Computed values

optB88-vdW//rev-vdW-DF2 gives CH3CH(CH3)OH on the DMBD-covered Ru(0001) surface (1.3 DMBD nm⁻²) (1.59 nm² cell, dmbd: 2,3-dimethylbutadiene) (remark: the same calculation in rev-vdW-DF2 missed its lab check on clean surfaces; the clean surface's cell may differ in width) a change in adsorption energy relative to the clean surface (positive = weaker binding) of 0.13 eV.